Simulation summary

elementary step SiH4(ads) → SiH3(ads) + H(ads) on CO-precovered (5.7 nm⁻²) δ-Ni2Si(100) with Ni termination, indexed in the b < a < c setting, surface cell area 1.05 nm² by r²SCAN+rVV10//rev-vdW-DF2 (remark: not checked against measurements; the layer rearranges into a higher form than its reference, and a lower one may exist; it may split as it lands) → reaction energy at infinite separation of the adsorbed species -0.04 eV
β-Si3N4(0001) with Cl and NH coverages of 6.0 and 6.0 nm⁻², etch step (*N)2(*NH)SiCl + HF(g) + HF(g) → (*N)(*NH)SiClF + *NH + HF(g) (HF breaking the Si-N back bond (to *N), with a second HF as the proton's relay), 1.50 nm² surface cell by RPBE//r²SCAN+rVV10 (remark: not checked against measurements) → energy change on co-adsorbing the two unreacted molecules (negative means bound) -0.14 eV, reaction energy ΔEr (free reactants → free products) 0.63 eV, net energy change from separated reactants to separated products at the best site located 0.28 eV, energy change on forming the adsorbed products from the separated reactants 0.57 eV
BH3* → BH2* + H* on Ru(0001) precovered with 1.3 hfac nm⁻², 1.59 nm² cell, hfac: hexafluoroacetylacetonate by harmonic transition-state theory on RPBE//rev-vdW-DF2 → base-10 logarithm of the forward reaction rate constant in s⁻¹ at 200 °C 10.5, base-10 logarithm of the forward reaction rate constant in s⁻¹ at 300 °C 11.1, base-10 logarithm of the forward reaction rate constant in s⁻¹ at 400 °C 11.5, log10(k_rev/s⁻¹) at 300 °C, per site at unit coverages 11.8
H-terminated Ge(001)-(2×1) except at the reaction site, reaction Si2H5* + H* → SiH2* + SiH4(g) (elimination from an adsorbed fragment; the group's SiH3 leaves with the other site's H, and its Si atom bonds to that site) at neighbouring atoms of two dimers in one row (Ge-Si2H5 and Ge-H), 2.56 nm² surface cell by transition-state theory on HSE06-D3(BJ)//r²SCAN+rVV10 with a CCSD(T) cluster correction (remark: not checked against measurements; a lower path may exist) → log10 of the rate constant in s⁻¹ at 300 °C -8.9, log10 of the rate constant in s⁻¹ at 400 °C -5.5, log10 of the rate constant in s⁻¹ at 500 °C -3.0
InGaZnO4 in the amorphous phase, O atom (bonded to 2 In and 1 Zn; 3.57 Å from the defect) at interstitial H (charge +1; as a hydroxyl; nearest metals In at 2.5 Å, Zn at 2.5 Å, Zn at 2.5 Å, Ga at 2.8 Å and Zn at 3.1 Å) by r2SCAN (remark: not checked against measurements; a learned potential made the glass; without the cell's charged background, about 0.2 eV higher per unit of positive charge; with the core hole its sign may differ) → O 1s XPS binding energy shift (initial-state approximation) referenced to the mean of all O sites in the defect-free film -0.73 eV, initial-state ΔBE(O 1s) vs. the same atom without the defect 0.05 eV
hexagonal WC (P-6m2), beryllium diffusion by exchange with a vacancy, occupying the W lattice site, associated with a missing W atom by optB86b-vdW on r²SCAN geometries (remark: the same calculation in r2SCAN missed its lab check; may not be converged with the cell's size) → extrinsic diffusion activation energy (fixed vacancy concentration) 2.42 eV
a-In-Ga-Zn-O (In:Ga:Zn = 3:1:2) containing an O_i defect, site hosting a peroxo group at defect charge 0, one O neighboring Zn at 1.93 Å and In at 2.44 Å, its partner three In at 2.27, 2.31 and 2.32 Å, Fermi level at the bottom of the conduction band, with respect to 1/2 O2 by HISS (remark: a learned potential made the glass; not checked against measurements, and a related check on crystals missed; a single hole may be bound too weakly; one site in one model; includes a lasting rearrangement of the glass; a lower form of another sort isn't counted) → defect formation energy, q = -1 0.08 eV
amorphous In-Zn mixed oxide with a molar In-to-Zn ratio of 5:1, In atom (bonded to 6 O; 3.02 Å from the defect) at an O vacancy holding two H (charge 0; as two H on metals; the missing O was bonded to 3 In; nearest metals In at 1.8 Å, In at 2.2 Å, In at 2.3 Å, In at 3.1 Å and In at 3.3 Å) by HSE06 on r²SCAN geometries (remark: such values missed their lab check, which had only other elements; a learned potential made the glass; includes a lasting rearrangement of the glass) → ¹¹⁵In NQCC (C_Q) -236 MHz
stibnite Sb2S3 (Pnma), Ag on Sb's site, on the 4c site with 6 S neighbours at a mean 2.84 Å, with the pure elements as reservoirs by r²SCAN+rVV10 with HSE06 band edges (remark: a lower state may be missing; not checked against measurements) → midgap formation energy 0.74 eV, favored charge state for the Fermi level at the gap center -2 e
a Ga dangling bond (backed by two Sb and one O) near the interface of Al2O3 on Ga-terminated GaSb(001), 0.2 Å into the GaSb from interface 1, the upper cation-terminated (001) face of GaSb against Al2O3, total charge 0, reaction: Ga• + HF → Ga-F + H by RPBE (remark: one path at one site in one model; the released atom ends up bonded, not free; an end point may not be fully relaxed; a higher saddle may be missing; more than one step, with one saddle converged; not checked against measurements) → energy of the transition state with respect to the neutral dangling bond plus free HF 1.24 eV
gaseous Cu(acac)(NCMe), name: (acetonitrile)(acetylacetonato)copper by G0W0@ωB97X-D3(BJ)//ωB97X-D3(BJ) (remark: not checked against measurements) → IE of occupied level 1, numbered from the top with degenerate levels merged 7.0 eV, IE of occupied level 2, numbered from the top with degenerate levels merged 7.6 eV, IE of occupied level 3, numbered from the top with degenerate levels merged 7.8 eV, IE of occupied level 4, numbered from the top with degenerate levels merged 8.4 eV, IE of occupied level 5, numbered from the top with degenerate levels merged 9.5 eV, IE of occupied level 6, numbered from the top with degenerate levels merged 10.1 eV
Mo(110)/a-Al2O3/Mo(110) stack with 6.2 extra O atoms per nm², Mo atom (bonded to 2 O at 2.15 to 2.25 Å and 7 Mo at 2.54 to 3.12 Å; 3.0 Å from the defect's centre; in the electrode's outer plane) at La on Mo's site (0.6 Å outside the electrode's outer plane) in a stack by LAK ΔSCF on r²SCAN geometries (remark: atoms' shifts narrowly missed their lab check; one small model of the interface; the stack has a lower, rebuilt form) → ΔEB(Mo 3d) relative to the same atom in the defect-free system -0.34 eV
otherwise adsorbate-free InSb(110) surface, reaction C2H5* + H* → C2H6(g) (recombinative desorption) at two top atoms that face each other across a trough (In-C2H5 and Sb-H), 1.80 nm² surface cell by r²SCAN+rVV10 (remark: not checked against measurements) → ΔE_rxn (separated products) -1.05 eV, reaction energy with products still adsorbed -1.32 eV, desorption energy of the gas-phase product 0.26 eV
MgO, boron substitutional on magnesium paired with a fluorine substitutional on oxygen, charge -1, spin 1/2, about Cs symmetry, nucleus: Mg with 5 O at 2.02 to 2.42 Å and 1 B at 2.25 Å, 2.25 Å from the atom with the most spin by PBEsol on HSE06 geometries (remark: the isotropic part lacks core polarization) → ²⁵Mg isotropic hyperfine coupling constant -46.7 MHz, b(²⁵Mg) = (A∥ − a)/2 -2.27 MHz
gas-phase protolysis TaH3Cp2 + HI → TaH3CpI + CpH by r²SCAN-D4//ωB97X-D3(BJ) (remark: the same calculation in ωB97M-V missed its lab check on transition metals' reaction enthalpies) → ΔH_rxn at 298 K 73.2 kJ/mol
one substitutional Mg in the first layer of Ni(100) in its ferromagnetic state by r²SCAN+rVV10 on rescaled rev-vdW-DF2 geometries (remark: the same calculation in rev-vdW-DF2 missed its lab check on pure metals) → substitution energy ΔE_sub (Mg source: solid Mg, Ni sink: bulk ferromagnetic Ni) -1.22 eV, ΔE_seg (this site minus the equivalent site at 5.2 Å depth) -1.27 eV
P42/nmc tetragonal HfO2:(Sc,H), Sc on 6.25% of cation sites, H on 3.12% of anion sites, fully relaxed, single Hf30Sc2O62H2 SQS by r²SCAN+rVV10 → H effective coordination number 2.1, average bond length of H 2.038 Å
AlSb, germanium substitutional on aluminum, charge state -1, Ge relaxed off-center, resembling an interstitial–vacancy pair by r2SCAN → off-center displacement of Ge 1.72 Å
gaseous Zr(NMe2)3(OSiH3), name: tris(dimethylamido)(siloxo)zirconium by r²SCAN-D4//ωB97X-D3(BJ) (remark: not checked against measurements; the ion is at best metastable) → EA_ad -0.22 eV, anion vertical electron detachment energy (VEDE) 0.75 eV
reaction AlH(CH3)2* → Al(CH3)2* + H* on Al/Sc-terminated Al3Sc(111) precovered with 2.5 (MeCp) per nm², surface cell area 2.03 nm² by harmonic transition-state theory on r²SCAN+rVV10//rev-vdW-DF2 (remark: the same calculation in rev-vdW-DF2 missed its lab check on clean surfaces' barriers; the surface itself rearranges; the layer rearranges into a higher form than its reference, and a lower one may exist; may include a further rebuilding of the surface) → base-10 logarithm of the forward reaction rate constant in s⁻¹ at 200 °C 10.5, base-10 logarithm of the forward reaction rate constant in s⁻¹ at 300 °C 10.9, base-10 logarithm of the forward reaction rate constant in s⁻¹ at 400 °C 11.2, log10(k_rev/s⁻¹) at 300 °C, per site at unit coverages 9.2, common logarithm of the reaction probability per surface collision from the gas phase at 300 °C, layer blocking not included 0.0
Ti diffusion along the Σ3(111)[1-10] symmetric tilt GB in fcc Cu by PBEsol (remark: the same calculation in r2SCAN missed its lab check) → diffusion activation energy along [1-10], including any defect formation 1.93 eV, diffusion activation energy along [11-2], including any defect formation 1.93 eV, change in diffusion activation energy from bulk to boundary (direction of lowest activation energy) -0.04 eV, Ea,gb(min) − Ea,bulk + ΔE_seg -0.03 eV
SiH3N(CH3)2* → N(CH3)2* + SiH3* step on Si-terminated C54 TiSi2(111) at a CH3 pre-coverage of 8.8 nm⁻², surface cell area 1.36 nm² by harmonic transition-state theory on optB88-vdW//rev-vdW-DF2 (remark: the same calculation in rev-vdW-DF2 missed its lab check on clean surfaces' barriers; the surface itself rearranges; an adsorbed state may be short-lived; it may split as it lands; the barrier may be far too high, as the path may not begin at the reactant's lowest pose; the layer rearranges into a higher form than its reference, and a lower one may exist; may include a further rebuilding of the surface; the barrier may be far too high, as the top wasn't joined to the reactant; no saddle, as the path falls straight to the products; may be too fast, as any rise to the separated fragments isn't counted) → base-10 logarithm of the forward reaction rate constant in s⁻¹ at 200 °C -16.6, base-10 logarithm of the forward reaction rate constant in s⁻¹ at 300 °C -12.1, base-10 logarithm of the forward reaction rate constant in s⁻¹ at 400 °C -8.9
a-HfO2 (6.7 OH/nm²), Br atom (in Br3Si; bonded to Si; one of 3 alike) of reacted SiBr4 (split into Br3Si (on O) and Br (on Hf)), adsorbate coverage of 0.84 per nm² by r²SCAN+rVV10 (remark: one small patch, and a learned potential made the glass; other products may be lower) → interatomic distance between bonded Br and Si atoms 2.20 Å, height relative to the topmost heavy atom of the surface before adsorption 2.9 Å
Si2H6/NiSi(010) (Ni/Si-terminated, axis convention b < a < c) by rev-vdW-DF2 (remark: an adsorbate has partly split) → ΔZPE_ads 0.03 eV, net charge of the adsorbed species by Bader analysis 0.13 e, work function change upon adsorption at one adsorbate per 1.16 nm² -0.14 eV
initially bare bixbyite Y2O3(111) surface at an adsorbed HCl coverage of 9.3 nm⁻², 1.94 nm² surface cell by rev-vdW-DF2//r²SCAN+rVV10 (remark: a rebuilt layer, which a real surface needn't reach) → modification-induced vacuum level shift, measured against the potential deep inside the slab 1.36 eV
zinc blende Si0.5Ge0.5 (F-43m), missing germanium atom paired with a hydrogen interstitial defect, ordered alloy, total magnetic moment 0 μB for q = -1 and 1 μB for q = -2 by DD-r²SCAN (remark: the same atoms are lower as another defect; the spin is unsure; such values missed their lab check) → emission linewidth at 0 K for hole capture by the -2 charge state 0.10 eV
Hacac adsorbed on Al/Cu-terminated θ-CuAl2(101), Hacac: acetylacetone (enol) by rev-vdW-DF2 → ΔZPE_ads -0.02 eV, net charge of the adsorbed species by Bader analysis -1.74 e, work function change upon adsorption at one adsorbate per 1.41 nm² -0.65 eV, harmonic ν_max of the adsorbate 3507 cm⁻¹
amorphous Ga-Zn mixed oxide with a molar Ga-to-Zn ratio of 1:5, O atom (bonded to 4 Zn; 2.92 Å from the defect) at interstitial H (charge -1; as H on metal; nearest metals Zn at 1.7 Å, Zn at 2.0 Å, Zn at 2.4 Å, Zn at 2.5 Å and Zn at 2.9 Å) by r2SCAN (remark: not checked against measurements; a learned potential made the glass; usually not the lowest form at this charge; without the cell's charged background, about 0.2 eV higher per unit of positive charge; with the core hole its sign may differ) → O 1s XPS binding energy shift (initial-state approximation) referenced to the mean of all O sites in the defect-free film -0.22 eV, initial-state ΔBE(O 1s) vs. the same atom without the defect -0.10 eV
interstitial O near the interface of HfO2 on Si(001), 0.9 Å into the amorphous HfO2 from interface 2, the lower (001) face of Si against HfO2, bonded to 1 Hf + 1 Si at charge 0, bonded to 1 Hf + 1 Si at charge -2 by HISS (remark: one site in one model; one charge is only metastable; the glass itself may hold the carrier; the defect moves or rebonds away from this site; the same calculation in HSE06 missed its lab check) → thermodynamic transition level ε(0/-2) relative to the Si valence band maximum 2.07 eV
TaN (P-62m), P migration by the interstitial mechanism, at rest P takes a site of N and pushes that atom out, at the highest saddle for diffusion along [001], P next to 5 Ta and 5 N, host N displaced off the lattice sites by r2SCAN → minimum P-Ta distance 2.25 Å, minimum P-N distance 2.71 Å, off-centre distance of phosphorus from the closest ideal nitrogen site (vacated) 0.13 Å
molybdenite (MoS2) (P63/mmc), chlorine substitutional on sulfur paired with a nitrogen substitutional on sulfur, 2H polytype, at the measured lattice, charge -1, Cs symmetry, atom: the defect's N, with 3 Mo as neighbours by r2SCAN → on-site force constant along the stiffest axis (all other atoms fixed) 17.5 eV/Å², on-site IFC (intermediate axis, other atoms fixed) 16.2 eV/Å², lowest eigenvalue of the single-atom Hessian (all other atoms frozen) 13.8 eV/Å²
AlF* + H* → HF* + Al* on Ni2Al3(10-11) (Al termination) by RPBE//rev-vdW-DF2 (remark: this method puts whole depositions too far uphill) → reaction energy at infinite separation of the adsorbed species 2.03 eV